Calculated properties

With DFT (r2SCAN), we obtain for Au2Ga on BeTe(110) an interface energy of 0.46 J/m². With r2SCAN+rVV10, we obtain for I4/mmm Gd2BiO2(001) on P-6m2 GaSe(0001) a shortest distance across of 2.85 Å and an interface dipole of -0.39 eV.